Q: What does r2SCAN, with a whole hole give for ordered Mg0.5Zn0.5O [#156] (element: O, hole: whole)?
A: The energy of the first inflection in the oxygen K-edge XANES in the full core-hole (FCH) approximation is 533.4 eV, the position of the lowest-energy peak in the oxygen K-edge X-ray absorption spectrum calculated with a full 1s core hole is 534.4 eV, the O K-edge XANES first-peak cross section (full core hole) is 1.100 Mb and the energy of the strongest O K-edge peak (full core hole) is 534.4 eV.

Task: estimate the r2SCAN, with a whole hole result for BOF [#62] (element: O, hole: whole).
Answer: energy of the first inflection in the oxygen K-edge XANES in the full core-hole (FCH) approximation 536.0 eV, position of the lowest-energy peak in the oxygen K-edge X-ray absorption spectrum calculated with a full 1s core hole 536.5 eV, O K-edge XANES first-peak cross section (full core hole) 1.322 Mb and energy of the strongest O K-edge peak (full core hole) 544.5 eV

Q: What does r2SCAN, with a whole hole give for cristobalite-type BPO4 [#82] (element: O, hole: whole)?
A: The energy of the first inflection in the oxygen K-edge XANES in the full core-hole (FCH) approximation is 536.5 eV, the position of the lowest-energy peak in the oxygen K-edge X-ray absorption spectrum calculated with a full 1s core hole is 538.4 eV, the O K-edge XANES first-peak cross section (full core hole) is 1.763 Mb and the energy of the strongest O K-edge peak (full core hole) is 538.4 eV.